DFT results

[r²SCAN] HgSSe2Zn2 (Pm), neutral O interstitial defect, 24-atom simulation cell: maximum host-atom displacement = 0.821 Å
[rVV10] CoIrSi (P4/nmm), Ag-for-Ir substitution, sublattice concentration 1/8: average DOS within approximately ±0.4 eV of the Fermi level = 1.023 states/eV per atom